* vanadium telluride V2Te3 in R-3c: HSE theoretical bandgap energy 0.00 eV
* intermetallic Hf2In3 in Fdd2: r²SCAN abs. cross section per particle volume (small sphere in water, 400–700 nm) 12 μm²/μm³, abs. cross section per particle volume (small sphere in water, 700–1350 nm) 4.4 μm²/μm³
* iron aluminum silicide Fe8Al2Si in C2/m: r²SCAN density of states at the Fermi level 0.58 per eV per atom
* yttrium indium molybdenum oxide YInMo2O8 in P-3m1: r2SCAN+U electron mass m* in the basal (ab) plane 1.1 mₑ, effective electron mass in the c direction 18 mₑ
* intermetallic Mg4AgIn5 in P4/mmm: r²SCAN plasma energy ħω_p 7.60 eV, Fermi velocity v_F (rms) 11.9 ×10⁵ m/s, resistivity–mean free path product (ρλ) 10.8 ×10⁻¹⁶ Ω m², lowest plasma frequency ω_p 6.50 eV, Drude plasma energy (maximum over directions) 8.10 eV, electrical resistivity times electron mean free path (ρ·λ) for transport along the best axis 9.75 ×10⁻¹⁶ Ω m²
* TiNbMnCo in P4mm: r²SCAN unscreened free-electron (Drude) plasma energy 4.13 eV, lowest plasmon frequency 16.55 eV, fraction of incident sunlight absorbed by an opaque specimen 43 %, luminous transmittance of a 10 nm thick film 13 %, hyperbolic window width 0.00 eV, absorptive part ε_2 of the interband dielectric function averaged from 800 to 2500 nm 23
* C6H3ClN2O4 in P212121: r2SCAN+rVV10 mean Bader charge on carbon atoms 0.14 e, mean Bader charge on hydrogen atoms 0.14 e, mean Bader charge on oxygen atoms -0.47 e, mean Bader charge on nitrogen atoms 0.39 e, mean Bader charge on chlorine atoms -0.18 e
* cesium protactinium molybdenum oxide Cs2PaMo3O12 in R-3m: HSE max abs(m) in Mo atomic spheres 0.18 μB
* cesium lead bismuth telluride CsPbBiTe3 in P21/m: r2SCAN+rVV10 theoretical minimum direct band gap with spin-orbit coupling 0.56 eV
* Pa2Se4Cl in Ima2: r2SCAN+rVV10 occupied Cl 3p band center relative to the Fermi level -4.65 eV
* Mg4Rh3 in I4/mmm: r²SCAN formation energy -0.45 eV per atom
* CMo2SiY in Cmcm: r²SCAN shortest Mo–C distance 1.98 Å, shortest Mo–Si distance 2.51 Å, shortest Y–C distance 2.69 Å
* Zr4Ti2Ga3N3 in C2/c: r²SCAN mean atomic volume 14.9 A^3/atom
* Sn21O6(OH)14Cl16 in R32: r²SCAN conduction-band effective mass 2.90 mₑ
* potassium nitride KN2 in C2/m: HSE theoretical minimum direct energy gap 1.42 eV
* Ta2Ni3Al in P63/mmc: r²SCAN Ta 5d contribution to N(E_F) in states per eV per Ta atom 1.32, Ni 3d contribution to N(E_F) in states per eV per Ni atom 0.76, Al 3p contribution to N(E_F) in states per eV per Al atom 0.36